Relaxed structures from a DFT study of these cases:
- an O vacancy with added N near the interface of amorphous HfO2 on amorphous Al2O3
- an O vacancy near the interface of amorphous HfO2 on amorphous Al2O3

They can include metastable forms and reference structures, such as a clean host or a free molecule. Learned potentials proposed many of the starting structures, and made any amorphous part.

A periodic cell (Al52Hf40NO157, charge +4, net moment 1 μB), relaxed in r2SCAN:
250
Lattice="11 0 0 0 11 0 0 0 23.3476" pbc="T T T"
Al 3.373 7.125 0.039
O 0.796 4.47 0.151
Hf 0.108 6.503 0.275
Hf 1.239 9.449 0.31
Hf 4.705 2.22 0.454
O 9.688 3.057 0.507
O 3.828 5.402 0.536
O 2.468 0.113 0.569
O 7.15 7.218 0.589
Hf 8.186 1.823 0.807
Hf 8.097 8.889 1.047
Hf 4.516 9.962 1.032
O 10.079 8.174 1.137
O 1.835 7.59 1.175
O 4.449 7.767 1.396
O 8.619 10.959 1.461
O 7.488 4.928 1.561
O 0.983 1.875 1.664
O 6.346 9.775 1.748
Hf 5.412 5.75 1.835
O 4.437 1.055 2.04
O 5.057 3.7 2.021
O 10.208 5.579 2.006
Hf 0.076 3.7 2.134
O 0.882 9.864 2.313
O 7.067 1.741 2.634
Hf 2.297 0.637 2.745
O 3.468 9.844 2.802
O 1.705 4.359 2.931
Hf 2.94 7.888 3.076
Hf 10.674 8.353 3.118
O 8.453 9.003 3.13
Hf 8.465 5.237 3.288
Hf 7.42 10.854 3.284
O 3.992 6.174 3.415
O 9.545 3.448 3.53
O 6.63 6.432 3.468
O 1.185 7.181 3.584
Hf 5.246 2.51 3.653
O 3.38 1.808 4.088
O 9.401 6.945 4.147
O 1.185 0.825 4.427
O 7.089 4.005 4.353
O 8.899 0.549 4.494
Hf 2.579 5.016 4.533
O 6.303 9.758 4.624
Hf 7.423 7.929 4.676
O 4.482 4.037 4.767
O 10.732 9.155 4.939
Hf 8.363 2.521 5.05
O 6.402 1.614 5.216
O 3.089 8.292 5.187
Hf 10.678 0.091 5.461
O 1.766 3.479 5.538
Hf 5.706 5.548 5.565
O 1.227 6.054 5.804
O 7.725 6.121 5.8
O 5.686 7.596 5.767
Hf 4.655 9.358 5.913
O 4.134 0.301 6.012
Hf 2.502 1.592 6.032
Hf 10.333 7.208 6.064
O 10.208 2.063 6.16
O 10.002 5.106 6.183
O 8.537 8.653 6.165
O 3.785 5.796 6.401
O 1.363 0.023 6.812
O 4.242 2.882 6.936
O 8.065 3.188 6.932
Hf 0.634 4.242 7.027
Hf 2.524 7.224 6.978
Hf 5.655 1.263 7.148
O 0.743 8.265 7.216
O 9.85 10.632 7.401
O 7.68 0.814 7.54
O 6.209 5.052 7.485
Hf 8.358 5.126 7.506
Hf 7.903 9.83 7.586
O 5.833 10.118 7.567
O 1.53 2.478 7.805
O 3.636 8.772 7.774
O 9.467 6.981 7.877
Hf 9.392 1.826 8.066
O 1.517 5.684 8.264
Hf 0.579 9.96 8.338
O 10.089 3.832 8.425
O 3.823 0.887 8.533
Hf 4.957 4.209 8.8
O 5.927 2.426 8.866
Hf 4.27 10.028 9.305
O 10.948 0.837 9.36
O 8.423 9.285 9.386
O 3.148 3.635 9.526
Hf 2.205 1.784 9.565
O 8.331 5.482 9.554
O 4.212 5.909 9.728
O 2.12 10.408 9.696
Hf 9.446 7.369 9.865
O 5.766 8.472 9.929
O 0.081 8.667 9.914
O 8.76 2.218 9.967
Hf 2.148 5.398 10.09
O 5.932 10.977 10.233
O 2.446 7.458 10.396
O 0.84 3.876 10.543
Hf 9.555 4.056 10.485
Hf 5.711 1.885 10.838
O 5.688 3.975 10.794
O 10.503 6.046 10.99
Hf 4.563 7.421 10.996
Hf 7.266 9.653 11.052
O 3.789 1.604 11.171
Hf 10.185 0.844 11.274
Hf 1.653 9.153 11.312
O 3.779 9.33 11.266
O 1.324 1.484 11.544
O 8.329 7.878 11.469
O 8.239 0.289 11.764
O 10.167 2.692 12.025
O 8.266 4.486 12.068
Al 6.532 4.792 12.064
O 6.072 6.526 12.092
O 10.981 10.121 12.116
Al 0.866 3.22 12.194
N 2.149 6.164 12.306
Al 2.795 1.291 12.665
O 6.507 2.096 12.691
Al 10.613 6.158 12.746
O 1.187 7.214 12.74
Al 7.473 7.365 12.977
O 6.798 9.12 12.976
O 0.408 4.671 13.245
O 2.143 10.47 13.175
Al 8.144 1.36 13.333
O 2.249 2.985 13.33
O 4.257 0.683 13.605
O 9.023 6.388 13.579
O 9.835 0.751 13.678
O 6.562 4.581 13.855
Al 0.345 10.7 13.879
Al 8.354 4.544 13.971
Al 2.845 6.578 13.989
O 3.574 8.196 13.97
Al 5.641 1.568 14.172
Al 3.608 10.061 14.226
O 8.668 2.83 14.291
O 7.039 0.508 14.529
O 4.388 5.866 14.475
Al 6.86 9.755 14.648
Al 1.466 4.02 14.735
O 6.771 7.3 14.732
O 0.885 1.225 14.872
Al 10.222 2.108 14.951
Al 4.986 7.595 15.033
Al 5.372 4.577 15.132
O 1.884 5.781 15.212
O 10.878 9.617 15.199
O 5.203 9.516 15.259
O 5.208 2.786 15.391
O 10.826 3.759 15.516
O 8.255 9.171 15.567
O 8.421 5.188 15.78
O 3.087 10.791 15.757
Al 8.233 7.308 15.859
Al 2.204 1.316 16.045
O 2.42 3.175 16.01
O 10.004 7.069 16.184
O 9.646 1.179 16.329
Al 9.33 10.389 16.357
Al 10.211 5.207 16.451
Al 0.082 8.451 16.51
O 4.395 7.351 16.66
O 5.831 4.888 16.867
Al 2.139 6.188 16.947
Al 4.352 10.263 17.002
Al 5.475 2.349 17.158
Al 7.579 4.585 17.245
O 1.635 7.886 17.18
O 7.22 2.806 17.336
O 5.299 0.684 17.351
O 0.607 5.498 17.479
O 7.425 7.16 17.485
Al 8.483 1.602 17.552
O 10.356 9.669 17.635
O 8.001 10.93 17.577
O 2.482 1.509 17.753
Al 2.521 3.331 17.817
Al 5.67 7.601 17.814
O 3.148 5.157 17.947
O 9.447 4.376 17.97
O 5.548 9.309 18.038
O 2.978 10.041 18.193
O 4.399 3.154 18.397
Al 4.865 4.967 18.434
Al 2.155 8.635 18.711
Al 6.873 10.244 18.698
O 1.131 3.518 18.971
O 7.732 5.084 19.012
O 9.128 2.001 19.117
Al 0.175 5.066 19.17
O 5.377 6.533 19.155
Al 8.112 7.063 19.239
Al 10.722 10.354 19.24
Al 2.722 0.471 19.257
O 9.813 6.817 19.52
O 7.734 8.879 19.494
O 0.896 0.594 19.571
Al 8.851 3.723 19.635
O 0.708 8.963 19.681
O 1.182 6.24 20.036
O 3.117 7.891 19.952
O 6.722 0.416 20.087
Al 1.042 2.257 20.211
O 5.462 4.397 20.221
O 2.796 1.982 20.262
Al 4.04 3.18 20.381
O 9.488 10.77 20.403
Al 8.284 1.222 20.544
Al 0.067 7.548 20.499
O 3.805 10.62 20.545
O 10.261 4.215 20.566
Al 2.768 6.293 20.819
O 7.861 2.991 20.888
O 7.325 6.958 20.929
Al 5.78 6.068 20.975
O 3.084 4.513 21.131
Al 4.036 8.87 21.149
Al 7.304 8.702 21.201
Al 5.311 0.279 21.265
O 5.102 2.216 21.436
O 5.723 9.358 21.506
Al 6.413 3.455 21.672
O 4.391 6.942 21.726
O 0.509 2.394 21.907
O 0.162 8.076 22.2
Al 9.593 10.621 22.151
O 8.492 0.98 22.325
Al 10.42 3.847 22.368
O 6.455 5.081 22.386
O 8.459 9.273 22.418
O 2.007 6.305 22.461
O 9.504 5.533 22.723
O 3.198 8.938 22.801
Al 2.559 4.522 22.912
O 0.145 10.945 22.877
O 5.169 0.343 23.049
O 2.853 2.75 23.237
Al 1.367 1.5 23.277
O 6.62 2.71 23.332
Al 7.832 5.699 23.317

A periodic cell (Al52Hf40NO157, charge +3), relaxed in r2SCAN:
250
Lattice="11 0 0 0 11 0 0 0 23.3476" pbc="T T T"
O 0.785 4.494 0.143
Al 3.376 7.142 0.073
Hf 0.092 6.535 0.217
Hf 1.217 9.492 0.327
Hf 4.715 2.239 0.443
O 2.472 0.14 0.548
O 9.699 3.094 0.533
O 3.796 5.436 0.588
O 7.089 7.255 0.589
Hf 8.201 1.84 0.798
Hf 4.531 9.984 1.041
O 10.05 8.152 1.143
Hf 8.111 8.91 1.101
O 1.648 7.638 1.332
O 4.431 7.783 1.418
O 8.591 10.952 1.416
O 7.595 4.985 1.522
O 0.981 1.879 1.636
Hf 5.527 5.742 1.733
O 6.33 9.772 1.812
O 5.146 3.694 1.936
O 4.462 1.057 2.019
O 10.35 5.653 2.047
Hf 0.136 3.702 2.102
O 0.855 9.922 2.314
O 7.143 1.752 2.61
Hf 2.319 0.642 2.712
O 3.46 9.851 2.801
O 1.793 4.244 2.957
Hf 10.965 8.126 2.998
O 8.511 9.033 3.138
Hf 3.158 7.882 3.22
Hf 8.579 5.271 3.283
Hf 7.417 10.855 3.316
O 6.766 6.503 3.375
O 9.614 3.461 3.491
O 4.228 6.196 3.465
Hf 5.331 2.506 3.626
O 1.483 6.977 3.747
O 3.484 1.707 4.101
O 9.634 6.982 4.117
O 7.119 3.944 4.224
O 9.018 0.466 4.392
O 1.222 0.883 4.365
Hf 2.658 5.012 4.496
O 4.531 4.061 4.555
Hf 7.663 7.942 4.681
O 6.423 9.677 4.672
Hf 8.455 2.425 4.931
O 0.019 9.022 4.855
O 6.533 1.467 5.093
Hf 5.867 5.533 5.18
O 3.374 8.158 5.283
O 7.993 5.952 5.447
Hf 10.795 10.985 5.353
O 1.921 3.536 5.662
O 5.981 7.487 5.836
Hf 2.629 1.551 5.969
O 10.283 1.923 6.032
O 1.505 6.044 6.03
Hf 10.717 7.221 6.028
O 4.197 0.114 6.146
O 10.318 5.112 6.146
Hf 4.902 9.246 6.06
O 8.761 8.567 6.221
O 4.051 5.594 6.422
O 4.329 2.553 6.7
O 1.465 10.978 6.704
O 8.315 3.176 6.79
O 6.463 4.89 7.044
Hf 5.741 1.137 7.221
Hf 0.909 4.317 7.243
Hf 8.55 5.12 7.215
Hf 2.843 7.077 7.195
O 1.107 8.226 7.299
O 10.045 10.609 7.361
O 7.849 0.805 7.526
Hf 8.137 9.821 7.61
O 6.136 9.989 7.571
Hf 4.821 4.129 7.82
Hf 9.583 1.809 7.942
O 1.554 2.445 7.852
O 9.874 6.932 7.87
O 3.904 8.628 7.943
Hf 0.809 9.976 8.298
O 10.132 3.937 8.462
O 2.223 5.485 8.487
O 6.102 2.682 8.687
O 4.464 0.731 8.838
O 8.109 5.854 9.183
O 3.677 3.146 9.319
O 4.883 5.628 9.298
O 10.99 0.838 9.378
O 2.256 10.652 9.437
O 8.596 9.315 9.47
Hf 4.314 9.808 9.625
Hf 2.057 1.734 9.703
O 8.804 2.142 9.838
Hf 9.632 7.42 9.791
O 0.323 8.551 9.996
O 5.907 8.399 10.068
Hf 9.14 4.076 10.333
Hf 3.179 4.828 10.34
Hf 6.443 6.454 10.25
Hf 5.235 1.983 10.438
O 1.523 3.69 10.556
O 5.774 10.914 10.751
O 10.257 5.872 10.959
O 7.365 4.386 11.116
O 3.22 9.074 11.119
Hf 7.288 9.673 11.122
Hf 10.07 1.028 11.236
O 3.472 1.4 11.207
O 8.136 7.612 11.299
O 4.654 3.909 11.481
O 3.623 6.65 11.5
O 1.069 1.484 11.7
Hf 1.352 9.052 11.721
O 8.176 0.407 11.775
O 10.118 3.073 11.771
O 10.747 10.21 12.128
Al 0.878 3.329 12.153
N 2.889 5.934 12.199
O 6.095 6.256 12.194
Al 6.121 4.295 12.354
O 6.313 2.339 12.626
Al 10.618 6.131 12.688
Al 2.609 1.276 12.758
O 0.928 7.406 12.852
Al 7.383 7.212 13.019
O 7.026 9.045 13.028
O 0.578 4.775 13.172
Al 7.976 1.491 13.252
O 1.945 10.518 13.293
O 2.137 2.932 13.418
O 8.921 6.106 13.429
O 9.794 1.03 13.55
O 4.102 0.708 13.654
Al 2.587 6.708 13.918
Al 0.16 10.845 13.905
O 6.545 4.6 14.05
Al 5.473 1.671 14.109
O 3.34 8.285 14.118
O 8.583 2.968 14.164
Al 8.274 4.658 14.331
Al 3.477 10.101 14.318
O 6.895 0.589 14.397
O 4.259 5.945 14.524
Al 6.787 9.824 14.621
Al 1.406 4.088 14.738
O 6.707 7.284 14.793
Al 10.116 2.232 14.939
O 0.726 1.267 15.009
Al 4.84 7.637 15.054
Al 5.256 4.69 15.249
O 1.797 5.845 15.222
O 5.131 9.546 15.196
O 10.651 9.732 15.182
O 5.088 2.873 15.4
O 10.696 3.905 15.425
O 8.081 9.275 15.688
O 2.988 10.845 15.837
O 8.344 5.303 15.964
Al 8.095 7.441 16.008
Al 2.101 1.378 16.113
O 2.29 3.236 16.058
O 9.405 1.281 16.241
O 9.891 7.174 16.181
Al 9.213 10.479 16.401
Al 10.991 8.547 16.48
Al 10.16 5.27 16.556
O 4.299 7.436 16.72
Al 2.122 6.286 16.938
O 5.763 4.954 16.963
Al 4.286 10.359 17.061
Al 5.409 2.449 17.169
O 1.558 7.993 17.153
O 5.24 0.78 17.293
O 7.149 2.908 17.397
Al 7.54 4.712 17.458
O 0.589 5.613 17.5
Al 8.396 1.696 17.603
O 7.307 7.205 17.584
O 10.309 9.776 17.622
O 7.967 0.003 17.694
O 2.439 1.573 17.808
Al 2.478 3.409 17.848
Al 5.566 7.671 17.893
O 9.489 4.4 18.003
O 3.108 5.232 17.96
O 5.504 9.398 18.058
O 2.934 10.098 18.258
O 4.329 3.211 18.448
Al 4.813 5.024 18.527
Al 2.08 8.688 18.715
Al 6.868 10.235 18.785
O 1.106 3.584 18.991
O 9.09 2.064 19.147
Al 0.077 5.085 19.152
O 7.557 5.159 19.184
O 5.269 6.619 19.249
Al 10.655 10.408 19.244
Al 2.648 0.525 19.313
Al 7.988 6.978 19.359
O 0.82 0.649 19.586
Al 8.77 3.838 19.635
O 9.714 6.855 19.563
O 7.625 8.835 19.582
O 0.623 9.002 19.663
O 3.006 7.936 19.993
O 6.677 0.434 20.138
O 1.076 6.254 20.093
Al 0.956 2.323 20.216
O 2.71 2.012 20.332
O 5.319 4.443 20.315
Al 3.94 3.22 20.443
O 9.412 10.774 20.398
Al 10.983 7.592 20.493
Al 8.248 1.279 20.553
O 10.218 4.211 20.59
O 3.734 10.652 20.607
O 7.79 3.037 20.884
Al 2.668 6.33 20.851
Al 5.704 6.092 21.029
O 7.274 6.958 21.114
O 2.964 4.553 21.176
Al 3.958 8.894 21.184
Al 5.264 0.298 21.288
Al 7.237 8.71 21.296
O 5.033 2.239 21.465
O 5.645 9.366 21.55
Al 6.353 3.485 21.679
O 4.318 6.976 21.762
O 0.477 2.416 21.927
Al 9.567 10.637 22.146
O 0.126 8.129 22.192
O 8.526 1.035 22.312
Al 10.394 3.858 22.371
O 6.337 5.09 22.487
O 1.981 6.38 22.534
O 8.426 9.304 22.455
O 9.486 5.558 22.716
O 3.144 8.935 22.863
O 0.133 10.962 22.856
Al 2.542 4.547 22.955
O 5.199 0.351 23.064
Al 7.808 5.78 23.24
Al 1.368 1.52 23.252
O 6.636 2.694 23.303
O 2.848 2.78 23.26

A periodic cell (Al52Hf40NO157, charge +3), relaxed in r2SCAN:
250
Lattice="11 0 0 0 11 0 0 0 23.3476" pbc="T T T"
O 0.782 4.488 0.144
Al 3.347 7.144 0.081
Hf 0.093 6.529 0.222
Hf 1.22 9.48 0.334
Hf 4.713 2.234 0.442
O 9.698 3.09 0.528
O 2.472 0.133 0.565
O 3.783 5.434 0.585
O 7.104 7.256 0.597
Hf 8.203 1.836 0.809
Hf 4.53 9.977 1.041
O 10.074 8.173 1.136
Hf 8.116 8.912 1.099
O 1.706 7.617 1.302
O 4.432 7.786 1.409
O 8.593 10.952 1.436
O 7.582 4.981 1.53
O 0.976 1.875 1.65
Hf 5.504 5.743 1.734
O 6.334 9.769 1.812
O 5.138 3.692 1.929
O 4.468 1.058 2.024
O 10.326 5.654 2.045
Hf 0.115 3.702 2.1
O 0.875 9.89 2.332
O 7.146 1.75 2.635
Hf 2.317 0.635 2.725
O 3.475 9.852 2.809
O 1.776 4.268 2.928
Hf 10.904 8.148 3.029
O 8.506 9.019 3.145
Hf 3.112 7.886 3.191
Hf 8.55 5.261 3.291
Hf 7.404 10.846 3.321
O 4.179 6.204 3.449
O 6.731 6.494 3.385
O 9.591 3.452 3.489
Hf 5.307 2.506 3.624
O 1.423 7.006 3.739
O 3.455 1.726 4.094
O 9.588 6.967 4.131
O 7.096 3.941 4.231
O 8.995 0.459 4.415
O 1.222 0.832 4.39
O 4.503 4.069 4.537
Hf 2.628 5.011 4.483
Hf 7.622 7.936 4.69
O 6.41 9.685 4.695
Hf 8.419 2.421 4.934
O 10.941 9.031 4.877
O 6.484 1.481 5.114
Hf 5.829 5.529 5.198
O 3.326 8.158 5.273
Hf 10.765 10.989 5.385
O 7.941 5.952 5.468
O 1.869 3.52 5.619
O 5.93 7.494 5.835
Hf 2.596 1.554 5.981
O 1.455 6.025 6.006
Hf 10.67 7.189 6.032
O 4.161 0.125 6.122
O 10.274 1.93 6.051
O 10.265 5.084 6.136
Hf 4.844 9.246 6.059
O 8.695 8.538 6.256
O 4.014 5.6 6.403
O 4.291 2.586 6.691
O 8.261 3.162 6.787
O 1.452 10.978 6.768
O 6.398 4.888 7.077
Hf 5.681 1.154 7.212
Hf 0.869 4.273 7.216
Hf 8.501 5.107 7.218
Hf 2.786 7.069 7.177
O 1.055 8.213 7.267
O 9.989 10.585 7.37
O 7.795 0.788 7.472
Hf 8.059 9.81 7.617
O 6.04 10.019 7.612
O 1.617 2.443 7.835
Hf 4.725 4.155 7.838
Hf 9.521 1.785 7.944
O 9.846 6.882 7.872
O 3.834 8.628 7.929
Hf 0.741 9.945 8.309
O 2.22 5.401 8.407
O 10.075 3.89 8.458
O 6.048 2.647 8.67
O 4.205 0.772 8.831
O 8.037 5.852 9.161
O 0.001 0.861 9.337
O 3.701 3.183 9.37
O 4.769 5.699 9.354
O 8.597 9.321 9.462
Hf 4.344 9.819 9.596
Hf 2.132 1.69 9.672
O 2.119 10.479 9.676
O 8.74 2.071 9.825
Hf 9.621 7.392 9.788
O 0.299 8.513 9.902
O 5.959 8.427 9.993
Hf 6.398 6.476 10.229
Hf 9.029 4.013 10.299
Hf 3.078 4.886 10.371
Hf 5.222 2.037 10.462
O 1.526 3.617 10.513
O 5.856 10.996 10.57
O 10.138 5.753 10.881
O 7.22 4.36 11.045
Hf 7.294 9.69 11.098
Hf 10.105 0.985 11.216
O 3.494 1.413 11.24
O 3.522 9.132 11.225
O 2.176 6.37 11.348
O 8.131 7.621 11.303
Hf 1.532 9.16 11.492
O 4.493 4.039 11.604
O 1.078 1.48 11.708
O 10.088 3.053 11.726
O 8.195 0.391 11.782
Al 0.856 3.312 12.114
O 10.822 10.219 12.067
O 6.05 6.306 12.184
Al 6.033 4.374 12.351
N 1.955 7.197 12.408
O 6.273 2.357 12.58
Al 10.472 6.012 12.595
O 0.5 7.503 12.602
Al 2.611 1.292 12.774
Al 7.363 7.232 13
O 6.994 9.071 13.017
O 0.574 4.788 13.119
Al 8.005 1.496 13.224
O 2.002 10.487 13.257
O 2.132 2.961 13.395
O 8.848 6.047 13.386
O 9.816 1.004 13.54
O 4.116 0.736 13.67
Al 0.202 10.803 13.844
O 6.531 4.581 14.039
Al 2.828 6.717 14.018
Al 5.489 1.703 14.092
O 8.602 2.955 14.142
Al 8.248 4.631 14.33
O 3.447 8.32 14.275
Al 3.517 10.124 14.321
O 6.918 0.632 14.38
O 4.358 5.959 14.498
Al 6.838 9.873 14.613
Al 1.419 4.101 14.699
O 6.761 7.296 14.795
Al 10.154 2.211 14.91
O 0.774 1.251 14.96
Al 4.958 7.702 15.123
O 1.862 5.853 15.191
O 10.701 9.729 15.168
Al 5.285 4.675 15.273
O 5.218 9.605 15.269
O 5.106 2.868 15.422
O 10.718 3.9 15.39
O 8.132 9.296 15.667
O 3.035 10.865 15.84
O 2.297 3.248 16.04
O 8.359 5.283 15.955
Al 8.136 7.466 16.011
Al 2.126 1.383 16.093
O 9.46 1.291 16.245
O 9.92 7.165 16.159
Al 9.27 10.489 16.391
Al 10.166 5.247 16.533
Al 0.027 8.54 16.46
O 4.393 7.417 16.748
Al 2.117 6.266 16.934
O 5.794 4.949 16.973
O 1.589 7.976 17.146
Al 4.337 10.364 17.059
Al 5.439 2.446 17.191
O 5.279 0.782 17.363
O 7.18 2.904 17.4
Al 7.572 4.706 17.465
O 0.596 5.589 17.473
Al 8.439 1.7 17.604
O 7.354 7.211 17.589
O 10.349 9.765 17.612
O 8.015 0.004 17.693
O 2.457 1.579 17.792
Al 2.493 3.409 17.835
O 3.128 5.235 17.945
Al 5.623 7.684 17.935
O 9.502 4.389 17.994
O 5.536 9.405 18.089
O 2.962 10.095 18.243
O 4.345 3.22 18.45
Al 4.832 5.033 18.529
Al 2.112 8.684 18.706
Al 6.903 10.252 18.788
O 1.123 3.582 18.986
Al 0.094 5.084 19.143
O 9.111 2.068 19.159
O 7.584 5.159 19.189
Al 10.681 10.401 19.239
Al 2.674 0.523 19.295
O 5.302 6.615 19.267
Al 8.02 6.974 19.371
O 0.843 0.646 19.572
Al 8.789 3.839 19.643
O 9.746 6.847 19.56
O 7.651 8.835 19.587
O 0.653 8.998 19.66
O 3.035 7.932 19.985
O 1.111 6.257 20.057
O 6.707 0.435 20.152
Al 0.979 2.317 20.212
O 2.731 2.008 20.321
O 5.341 4.441 20.319
Al 3.96 3.217 20.436
O 9.441 10.776 20.398
Al 0.017 7.587 20.487
Al 8.272 1.283 20.566
O 10.239 4.223 20.588
O 3.754 10.65 20.598
Al 2.691 6.326 20.844
O 7.818 3.042 20.905
Al 5.717 6.091 21.044
O 7.292 6.956 21.122
O 2.98 4.545 21.17
Al 3.972 8.893 21.184
Al 5.279 0.295 21.287
Al 7.25 8.709 21.298
O 5.049 2.236 21.464
O 5.659 9.362 21.554
Al 6.367 3.482 21.686
O 4.322 6.971 21.77
O 0.483 2.409 21.922
Al 9.584 10.632 22.146
O 0.136 8.122 22.188
O 8.542 1.028 22.324
Al 10.399 3.854 22.366
O 6.343 5.087 22.498
O 1.972 6.363 22.513
O 8.437 9.306 22.458
O 9.489 5.556 22.72
Al 2.54 4.541 22.947
O 3.143 8.94 22.852
O 0.143 10.958 22.867
O 5.196 0.346 23.065
Al 1.367 1.515 23.262
O 6.64 2.685 23.311
O 2.845 2.772 23.259
Al 7.812 5.775 23.254
